We ran r2SCAN, from the optical spectrum on TiHfB4 in P6/mmm and found that its conduction-electron plasma energy is 4.13 eV. We ran r2SCAN+rVV10, from the optical spectrum on Al2NbTi3 in P-3m1 and found that its conduction-electron plasma energy is 2.91 eV. We ran r2SCAN, from the optical spectrum on eta-Ni3Ti and found that its conduction-electron plasma energy is 1.98 eV. We ran r2SCAN, from the optical spectrum on Ga3Co4Ge in R3 and found that its conduction-electron plasma energy is 2.33 eV. We ran r2SCAN, from the optical spectrum on delta′-dititanium nitride and found that its conduction-electron plasma energy is 3.09 eV. We ran r2SCAN, from the optical spectrum on Pd3Zn5 in P4/mmm and found that its conduction-electron plasma energy is 6.57 eV. When Ti6MoCo5 in Immm is calculated with r2SCAN, from the optical spectrum, the conduction-electron plasma energy is 3.38 eV. When Ta2La3N6 in I4/mmm is calculated with r2SCAN, from the optical spectrum, the conduction-electron plasma energy is 2.82 eV. We ran r2SCAN, from the optical spectrum on CuCo2Ge2 in Pmma and found that its conduction-electron plasma energy is 4.77 eV. When Nb2BaNaO6 in P4/mmm is calculated with r2SCAN, from the optical spectrum, the conduction-electron plasma energy is 3.73 eV. We ran r2SCAN, from the optical spectrum on perovskite SrIrO3 in Pnma and found that its conduction-electron plasma energy is 2.18 eV. When GeVO2 in R-3m is calculated with r2SCAN, from the optical spectrum, the conduction-electron plasma energy is 5.33 eV.